First-principles data

Q: What does r²SCAN+rVV10 give for charge-compensated Al/Gd co-doped polar orthorhombic HfO₂ (Pca2_1) with Al on 6.25% and Gd on 6.25% of cation sites and vacancies on 3.12% of O sites (σ = 0, Hf₂₈Al₂Gd₂O₆₂ SQS (one configuration), monodomain, direction 1 = longest axis, direction 3 = +P defined from the fluorite structure) (remark: not checked against measurements; the polar phase is strongly distorted)?
A: The piezoelectric coefficient e31 is 0.68 C/m², the piezoelectric coefficient e32 is -0.50 C/m², the piezoelectric coefficient e15 is 0.24 C/m² and the piezoelectric coefficient e24 is 1.56 C/m².

Q: What does r²SCAN+rVV10 give for polar o-ZrO₂ co-doped with cation-site V (6.25%) and anion-site N (3.12%) (σ = 0, Zr₃₀V₂O₆₂N₂ SQS (one configuration), monodomain, direction 1 = longest axis, direction 3 = +P defined from the fluorite structure) (remark: not checked against measurements)?
A: The piezoelectric coefficient e31 is -2.43 C/m², the piezoelectric coefficient e32 is -2.22 C/m², the piezoelectric coefficient e15 is -0.41 C/m² and the piezoelectric coefficient e24 is 0.74 C/m².

Task: estimate the r²SCAN+rVV10 result for Ca and Ti co-doped wurtzite Al₀.₆₇Sc₀.₃₃N (8.33% and 8.33% of cation sites, respectively) (0 GPa, Al₂₄Sc₁₆Ti₄Ca₄N₄₈ quasirandom supercell, single configuration, one polar domain) (remark: not checked against measurements).
Answer: piezoelectric coefficient e31 -0.67 C/m², piezoelectric coefficient e15 -0.20 C/m² and thin-film piezoelectric stress constant e31,f (clamped) -3.05 C/m²